Calculated properties

r2SCAN+D4 gives monoclinic C3H6O (P2_1/c, No. 14) a ΔEf of -0.32 eV per atom. r²SCAN gives hexagonal TiRh3 (P6_3/mmc, No. 194) a ΔEf of -0.65 eV per atom. HSE gives hexagonal Na2TaVS4 (P-6, No. 174) a ΔEf of -1.24 eV per atom. GGA-PBEsol predicts that Hf3Cr2C4N (R3m) (remark: doubtful) has a ΔEf of -0.67 eV per atom. r2SCAN+rVV10 gives trigonal Sn2TiS2Se4 (P-3m1, No. 164) a ΔEf of -0.76 eV per atom. GGA-PBEsol predicts that WCoSi (F-43m) has a ΔEf of -0.12 eV per atom. LDA gives UO2Cl2 (R-3m) a ΔEf of -2.49 eV per atom. Measurements on UO2Cl2 (Pnma) find a formation enthalpy of -1243.9 kJ/mol (298.15 K). GGA-PBEsol gives monoclinic PdCu2F5 (C2/m, No. 12) a ΔEf of -1.09 eV per atom. N12 predicts that rhombohedral Ru3Co2Si5 (R-3m, No. 166) (remark: doubtful: it includes the strain energy of another functional's geometry) has a ΔEf of -0.68 eV per atom. r²SCAN gives tetragonal VIr4Ni3 (I4/mmm, No. 139) a ΔEf of -0.18 eV per atom. BEEF-vdW gives tetragonal Ca2CoOsO6 (I4/m, No. 87) a ΔEf of -1.83 eV per atom. RPA@PBEsol gives Fe3Pt (P4/mmm) (remark: doubtful: it includes the strain energy of another functional's geometry) a ΔEf of -0.16 eV per atom. LAK gives tetragonal Nb7Si (I4/mmm, No. 139) a ΔEf of -0.08 eV per atom. RPA@r2SCAN predicts that hexagonal NbS (P-6m2, No. 187) has a ΔEf of -1.12 eV per atom. r²SCAN predicts that In4GeS3 (I4/mmm) has a ΔEf of -0.44 eV per atom. vdW-DF-cx gives monoclinic Al2Si2O7 (P2_1/c, No. 14) (remark: doubtful: it includes the strain energy of another functional's geometry) a ΔEf of -2.91 eV per atom. Experimentally, Al2Si2O7 (metakaolinite) has a formation enthalpy of -792.7 kcal/mol (298 K). PET-OMat-S (machine-learned potential) gives rhombohedral Sn3Si4Ge7 (R3m, No. 160) (ordering with R3m symmetry, 43% of pairs unlike) a ΔEf of 0.09 eV per atom. LDA gives triclinic C8H9NO (P-1, No. 2) (remark: doubtful: it includes the strain energy of another functional's geometry) a ΔEf of -0.24 eV per atom. r²SCAN gives tetragonal LiMnBi (P4/nmm, No. 129) (remark: not the ground state) a ΔEf of -0.24 eV per atom. HSE06+D3(BJ) gives ZrPtSe3Te (Cm) (remark: doubtful: it includes the strain energy of another functional's geometry) a ΔEf of -0.83 eV per atom. r²SCAN gives URhGa5 (P4/mmm) a ΔEf of -0.48 eV per atom. GGA-PBEsol predicts that rhombohedral CdPbSSe (R3m, No. 160) has a ΔEf of -0.51 eV per atom. MS-PBEl gives rhombohedral TlAg2BiCl6 (R-3, No. 148) (remark: doubtful: it includes the strain energy of another functional's geometry) a ΔEf of -0.70 eV per atom. r²SCAN gives stannite Cu2ZnGeS4 (I-42m) a ΔEf of -0.57 eV per atom.